Simulation summary

When the gas-phase reaction Ni(MeCp)2 + NH3 → Ni(MeCp)(NH2) + MeCpH is calculated with transition-state theory on ωB97M-V//PBE0-D3(BJ) (remark: not checked against measurements; the barrier from the reactants' complex may be much higher), the log10 of the rate per molecule in s⁻¹ at a co-reactant partial pressure of 100 Pa and 200 °C is -12.5, the log10 of the rate per molecule in s⁻¹ at a co-reactant partial pressure of 100 Pa and 300 °C is -10.0 and the log10 of the rate per molecule in s⁻¹ at a co-reactant partial pressure of 100 Pa and 400 °C is -8.1.

When the gas-phase reaction TeCl2 + NH3 → TeCl(NH2) + HCl is calculated with transition-state theory on CCSD(T)//PBE0-D3(BJ) (remark: not checked against measurements; the saddle lies below the separated products; the barrier from the reactants' complex may be much higher), the log10 of the rate per molecule in s⁻¹ at a co-reactant partial pressure of 100 Pa and 200 °C is 0.0, the log10 of the rate per molecule in s⁻¹ at a co-reactant partial pressure of 100 Pa and 300 °C is 0.4 and the log10 of the rate per molecule in s⁻¹ at a co-reactant partial pressure of 100 Pa and 400 °C is 0.7.

When the gas-phase reaction ZnBr2 + H2O → ZnBr(OH) + HBr is calculated with transition-state theory on CCSD(T)//ωB97M-V (remark: not checked against measurements; the saddle lies below the separated products; the barrier from the reactants' complex may be much higher), the log10 of the rate per molecule in s⁻¹ at a co-reactant partial pressure of 100 Pa and 200 °C is -3.5, the log10 of the rate per molecule in s⁻¹ at a co-reactant partial pressure of 100 Pa and 300 °C is -2.1 and the log10 of the rate per molecule in s⁻¹ at a co-reactant partial pressure of 100 Pa and 400 °C is -1.1.

When the gas-phase reaction Rh(acnac)3 + H2 → RhH(acnac)2 + Hacnac (acnac: 4-methylamino-3-penten-2-onato) is calculated with transition-state theory on ωB97M(2)//PBE0-D3(BJ) (remark: not checked against measurements; oxidative addition wasn't searched), the log10 of the rate per molecule in s⁻¹ at a co-reactant partial pressure of 100 Pa and 200 °C is -16.5, the log10 of the rate per molecule in s⁻¹ at a co-reactant partial pressure of 100 Pa and 300 °C is -12.7 and the log10 of the rate per molecule in s⁻¹ at a co-reactant partial pressure of 100 Pa and 400 °C is -10.1.

When the gas-phase reaction MnCp2 + HF → MnCpF + CpH is calculated with transition-state theory on CCSD(T)//PBE0-D3(BJ) (remark: not checked against measurements; a ground state's spin is unsure; the reactants first form a complex; the barrier from the reactants' complex may be much higher), the log10 of the rate per molecule in s⁻¹ at a co-reactant partial pressure of 100 Pa and 200 °C is 1.5, the log10 of the rate per molecule in s⁻¹ at a co-reactant partial pressure of 100 Pa and 300 °C is 1.7 and the log10 of the rate per molecule in s⁻¹ at a co-reactant partial pressure of 100 Pa and 400 °C is 1.8.

When the gas-phase reaction Te(OtBu)2 + H2O → Te(OH)(OtBu) + tBuOH is calculated with transition-state theory on ωB97M(2)//ωB97M-V (remark: not checked against measurements; the barrier from the reactants' complex may be much higher), the log10 of the rate per molecule in s⁻¹ at a co-reactant partial pressure of 100 Pa and 200 °C is -4.9, the log10 of the rate per molecule in s⁻¹ at a co-reactant partial pressure of 100 Pa and 300 °C is -3.7 and the log10 of the rate per molecule in s⁻¹ at a co-reactant partial pressure of 100 Pa and 400 °C is -2.8.

When the gas-phase reaction WCl6 + H2 → WHCl5 + HCl is calculated with transition-state theory on ωB97M-V//PBE0-D3(BJ) (remark: not checked against measurements), the log10 of the rate per molecule in s⁻¹ at a co-reactant partial pressure of 100 Pa and 200 °C is -9.1, the log10 of the rate per molecule in s⁻¹ at a co-reactant partial pressure of 100 Pa and 300 °C is -6.7 and the log10 of the rate per molecule in s⁻¹ at a co-reactant partial pressure of 100 Pa and 400 °C is -5.0.

We ran transition-state theory on CCSD(T)//PBE0-D3(BJ) on the gas-phase reaction Ru(EtCp)Me(CO)2 + SiH4 → Ru(EtCp)H(CO)2 + SiH3Me (remark: not checked against measurements; oxidative addition wasn't searched) and found that its log10 of the rate per molecule in s⁻¹ at a co-reactant partial pressure of 100 Pa and 200 °C is -22.5, its log10 of the rate per molecule in s⁻¹ at a co-reactant partial pressure of 100 Pa and 300 °C is -18.2 and its log10 of the rate per molecule in s⁻¹ at a co-reactant partial pressure of 100 Pa and 400 °C is -15.2.